Calculated properties

HSE06 gives wurtz-stannite MnCu2SiS4 a theoretical band gap of 2.87 eV.

Boltzmann equation in r2SCAN+rVV10 gives GaIn2As3 (I-4m2) a relative coherence contribution to the lattice thermal conductivity at 300 K (BTE, r2SCAN) of 0.54 %, a lattice thermal conductivity anisotropy κ_max/κ_min at 300 K (dispersion-corrected r2SCAN) of 1.34, a lowest directional κL at 300 K (r2SCAN+vdW) of 13.85 W m⁻¹ K⁻¹, a mean fractional phonon linewidth ⟨Γ/ω⟩ at T = 300 K from vdW-corrected r²SCAN of 0.9 % and an average κL at 300 K (BTE, r2SCAN) of 17.00 W m⁻¹ K⁻¹.

r²SCAN predicts that Pb3MgCa4 (I4/mcm) has a magnetic moment per atom of 0.00 μ_B/atom.

evGW0 from r2SCAN predicts that Y2BaS4 (Pnma) has a smallest direct gap from eigenvalue self-consistent GW0 of 3.49 eV.